We ran DFT-r2SCAN on orthorhombic In2Zr (Cmmm) and found that its interband ε2 (3 eV) is 18 and its interband ε2 (5 eV) is 11. We ran DFT-r2SCAN on tetragonal W2Ti (I4/mmm) and found that its interband ε2 (3 eV) is 21 and its interband ε2 (5 eV) is 24. We ran DFT-r2SCAN on tetragonal Ga8Au4SrSi (P4mm) and found that its interband ε2 (3 eV) is 16 and its interband ε2 (5 eV) is 5.2. We ran DFT-r2SCAN on orthorhombic In2Ag5 (Cccm) and found that its interband ε2 (0.5 eV) is 102, its interband ε2 (0.75 eV) is 60, its interband ε2 (1 eV) is 26, its interband ε2 (1.25 eV) is 14, its interband ε2 (1.5 eV) is 11 and its interband ε2 (2 eV) is 11. We ran DFT-r2SCAN on hexagonal BiAl5Sr5 (P-6m2) and found that its interband ε2 (3 eV) is 14 and its interband ε2 (5 eV) is 4.8. When orthorhombic Ga3PtNb12 (Pmmm) is calculated with DFT-r2SCAN, the interband ε2 (0.5 eV) is 142, the interband ε2 (0.75 eV) is 71, the interband ε2 (1 eV) is 47, the interband ε2 (1.25 eV) is 43, the interband ε2 (1.5 eV) is 35 and the interband ε2 (2 eV) is 32. We ran DFT-r2SCAN on monoclinic Ga3Cu7La2 (P2/m) and found that its interband ε2 (0.5 eV) is 87, its interband ε2 (0.75 eV) is 56, its interband ε2 (1 eV) is 35, its interband ε2 (1.25 eV) is 28, its interband ε2 (1.5 eV) is 20 and its interband ε2 (2 eV) is 13. We ran DFT-r2SCAN on rhombohedral Pd4Sc3Ca (R-3m) and found that its interband ε2 (3 eV) is 4.7 and its interband ε2 (5 eV) is 11.